Relaxed structures from a DFT study of a free-standing 1 nm diameter [100] nanowire of Ni (Fm-3m); 26 atoms per repeat

They can include metastable forms, forms that only their symmetry keeps from distorting, and reference structures, such as a clean host or a free molecule. Many lattices were held, and may come from another functional.

A wire (26 Ni atoms, net moment 18.7 μB), relaxed in PBEsol:
26
Lattice="3.4617 0 0 0 20.3 0 0 -10.15 17.5803" pbc="T F F"
Ni 1.731 5.707 4.633
Ni 1.731 3.278 4.651
Ni 0 4.501 5.689
Ni 0 2.099 5.816
Ni 0 6.891 5.798
Ni 1.731 0.935 6.994
Ni 1.731 3.266 6.982
Ni 1.731 5.674 6.964
Ni 1.731 8.067 6.973
Ni 0 1.974 8.218
Ni 0 4.473 8.188
Ni 0 6.901 8.19
Ni 0 9.232 8.158
Ni 1.731 0.918 9.422
Ni 1.731 3.249 9.39
Ni 1.731 5.677 9.392
Ni 1.731 8.176 9.363
Ni 0 2.083 10.608
Ni 0 4.476 10.616
Ni 0 6.884 10.599
Ni 0 9.215 10.587
Ni 1.731 3.259 11.783
Ni 1.731 8.051 11.765
Ni 1.731 5.649 11.891
Ni 0 4.443 12.947
Ni 0 6.872 12.929

A wire (26 Ni atoms, net moment 18.1 μB), relaxed in PBEsol:
26
Lattice="3.4617 0 0 0 20.3 0 0 -10.15 17.5803" pbc="T F F"
Ni 1.731 5.707 4.632
Ni 1.731 3.278 4.651
Ni 0 4.5 5.688
Ni 0 2.1 5.816
Ni 0 6.892 5.798
Ni 1.731 0.936 6.994
Ni 1.731 3.266 6.983
Ni 1.731 5.674 6.965
Ni 1.731 8.067 6.971
Ni 0 1.973 8.216
Ni 0 4.473 8.189
Ni 0 6.9 8.19
Ni 0 9.233 8.158
Ni 1.731 0.917 9.422
Ni 1.731 3.25 9.391
Ni 1.731 5.677 9.392
Ni 1.731 8.177 9.364
Ni 0 2.083 10.609
Ni 0 4.476 10.616
Ni 0 6.884 10.598
Ni 0 9.214 10.586
Ni 1.731 3.258 11.783
Ni 1.731 8.05 11.764
Ni 1.731 5.65 11.892
Ni 0 4.443 12.948
Ni 0 6.872 12.929
